Crystal, Case, Functional, Remark, Bader charge of the attacked Ta [e], Bader charge of the leaving O [e], Bader charge of the molecule's S [e], Bader charge of the transferred H [e]
amorphous Ta2O5, "reaction Ta-O + H2S → Ta-SH + H-O of one molecule with one Ta-O bond, at one 2.02 Å bond picked as typical, with the attacked Ta bonded to 6 O, and the leaving O to 2 Ta at an angle of 167° to the bond, in the product", r²SCAN+rVV10, a learned potential made the glass; other bonds change too; the attacked bond doesn't fully break, 2.89, -1.25, -0.42, 0.66